Calculated properties

According to r2SCAN shifted to the HSE06 gap, AgCuS (space group Pnma, no. 62) has a refractive index at long wavelengths of 3.07, an electronic permittivity of 9.45, a refractive index at 589 nm of 3.35, a birefringence at long wavelengths of 0.327, a birefringence at 589 nm of 0.443 and an onset of direct absorption at 1 per μm of 1.36 eV.

According to r2SCAN+U, K₃FeOs₂O₉ (space group P-3m1, no. 164) has a net magnetic moment of 0.00 μB/atom.

At the r2SCAN level, Tl2PuO2F4 (space group C2/m) shows a nearest neighbours (Pu–O) of 1.77 Å, a nearest neighbours (Pu–F) of 2.21 Å and a nearest neighbours (Tl–F) of 2.73 Å.

According to r2SCAN, Zr₂Pd₃Cu₂ (space group C2/m, no. 12) has a nearest neighbours (Cu–Cu) of 2.67 Å, a nearest neighbours (Pd–Cu) of 2.69 Å and a nearest neighbours (Zr–Pd) of 2.73 Å.

According to r2SCAN, La₃Zn₂Al₃ (space group Cmcm, no. 63) has a unscreened plasma energy of free electrons of 1.70 eV, a least unscreened plasma energy over polarisations of 1.57 eV, a lowest plasmon of 12.37 eV, a plasmonic quality −ε1/ε2 at 633 nm of 0.06, a sunlight absorbed by an opaque piece of 41 % and a daylight through a 10 nm film of 19 %.

At the r2SCAN level, Cs₂KSnF₈ (space group P2/m, no. 10) shows a nearest neighbours (F–F) of 1.96 Å, a nearest neighbours (Sn–F) of 1.96 Å, a nearest neighbours (K–F) of 2.69 Å and a nearest neighbours (Cs–F) of 2.88 Å.

At the r2SCAN level, SrY5Ag6 (space group Cmmm) shows a width of hyperbolic range of 0.00 eV and a mean interband ε2 from 800 to 2500 nm of 27.

According to r2SCAN, NaLi₃Ge₂ (space group Pnma, no. 62) has a mean interband ε2 from 800 to 2500 nm of 7.9.

According to r2SCAN, SrRh3Si2 (space group P6/mmm) has a mean Bader basin volume (Sr) of 17.2 Å³, a mean Bader basin volume (Rh) of 19.5 Å³ and a mean Bader basin volume (Si) of 12.1 Å³.

At the r2SCAN level, Y₂Ir₅B₄ (space group Fmmm, no. 69) shows an elastic constant (C44) of 94.5 GPa, an elastic constant (C55) of 116 GPa and an elastic constant (C66) of 116 GPa.

According to r2SCAN, CaPbTi2O6 (space group Amm2) has a nearest neighbours (Ti–O) of 1.75 Å, a nearest neighbours (Pb–O) of 2.36 Å and a nearest neighbours (Ca–O) of 2.37 Å.

At the r2SCAN+rVV10 level, NaU2O2Br6 (space group Immm) shows a volume of 28.8 Å³/atom.

According to r2SCAN, ScHf₂Rh₄Zn (space group R-3m, no. 166) has a nearest neighbours (Hf–Rh) of 2.68 Å, a nearest neighbours (Sc–Rh) of 2.72 Å and a nearest neighbours (Rh–Zn) of 2.76 Å.

At the r2SCAN level, EuH₂ (space group P6₃/mmc, no. 194) shows a plasma frequency of 1.05 eV, a rms Fermi velocity of 2.87 ×10⁵ m/s, a resistivity times mean free path of 130 ×10⁻¹⁶ Ω m², a lowest plasma frequency of 0.81 eV, a highest plasma frequency of 1.16 eV and a resistivity times mean free path along best axis of 111 ×10⁻¹⁶ Ω m².

According to r2SCAN, K₂SnCl₄·H₂O (space group Pnma, no. 62) has a shear modulus of 7.9 GPa, a Young's modulus of 19.9 GPa, a Poisson ratio of 0.26, a density of 2.60 g/cm³, a hydrostatic bulk modulus of 12.4 GPa and a universal anisotropy index of 0.81.

According to r2SCAN, LaRh₆Si₃Sb (space group P-6m2, no. 187) has an interband ε2 (3 eV) of 14 and an interband ε2 (5 eV) of 8.9.

At the r2SCAN level, RbRhF6 (space group R-3) shows a net magnetic moment of 0.00 μB/atom.

At the r2SCAN level, the 193Ir Mössbauer spectrum of La2MgIr2 (space group P4/mbm) shows an isomer shift against Ir metal (Ir) of 2.55 mm/s.

According to r2SCAN, DyCuAl (space group P-62m, no. 189) has a mean Bader charge (Dy) of 1.43 e, a mean Bader charge (Cu) of -1.75 e and a mean Bader charge (Al) of 0.32 e.

At the r2SCAN+rVV10 level, KNaBeBr₄ (space group P2₁/m, no. 11) shows a volume of 27.8 Å³/atom.

At the r2SCAN+rVV10 level, K₂Tl₂PbCl₆ (space group C2/m, no. 12) shows a formation energy of -1.63 eV/atom.

According to r2SCAN+rVV10, K₂LaCeS₄ (space group P2/m, no. 10) has a distance to the next valence band of its spin of 2.02 eV and a distance to the valence top of the other spin of 2.05 eV.

According to r2SCAN, K2Mg5Sn3 (space group I4/mmm) has a states at Fermi level with spin-orbit coupling of 0.30 per eV per atom.

At the r2SCAN level, AgAuHF₆ (space group P1, no. 1) shows a mean electron effective mass of 9.80 m_e.

According to r2SCAN, NaLaSiS₄ (space group P2₁, no. 4) has a field gradient Vzz (Na) of 0.40 ×10²¹ V/m², a field gradient's asymmetry (Na) of 0.22, a quadrupole coupling size (Na) of 1.01 MHz, a highest NQR line (Na) of 0.512 MHz, a field gradient Vzz (La) of -6.90 ×10²¹ V/m² and a field gradient's asymmetry (La) of 0.68.

According to r2SCAN, Rb₂HfH₆ (space group Ama2, no. 40) has an electron mass (along a) of 0.84 m_e, an electron mass (along b) of 1.0 m_e and an electron mass (along c) of 3.0 m_e.

At the r2SCAN+rVV10 level, KPd₂Bi₂ (space group C2/m, no. 12) shows a field gradient Vzz (K) of -1.61 ×10²¹ V/m², a field gradient's asymmetry (K) of 0.32, a quadrupole coupling size (K) of 2.35 MHz, a highest NQR line (K) of 1.20 MHz, a field gradient Vzz (Pd) of -4.80 ×10²¹ V/m² and a field gradient's asymmetry (Pd) of 0.98.

According to r2SCAN, V2BC (space group Cmcm) has a mean Bader charge (V) of 1.38 e, a mean Bader charge (B) of -1.04 e and a mean Bader charge (C) of -1.72 e.

According to r2SCAN, Ba2PuO2(PO4)2 (space group C2/m) has an effective density of valence states at 300 K of 4e+20 per cm³, a distance to the next valence band of its spin of 0.12 eV and a distance to the valence top of the other spin of 0.18 eV.

At the r2SCAN level, Au₆Zn (space group R-3m, no. 166) shows a reflectance (450 nm) of 42 %, a reflectance (550 nm) of 83 %, a reflectance (633 nm) of 93 % and a reflectance (650 nm) of 94 %.

At the r2SCAN level, Ni₈ZnGe₂ (space group Immm, no. 71) shows a states at the Fermi level of 0.62 per eV per atom.

According to r2SCAN+rVV10 shifted to the HSE06 gap, CsPdHCl₆ (space group P-1, no. 2) has a refractive index at long wavelengths of 2.15, an electronic permittivity of 4.62, a refractive index at 589 nm of 2.47, a birefringence at long wavelengths of 0.191, a birefringence at 589 nm of 0.409 and an onset of direct absorption at 1 per μm of 2.32 eV.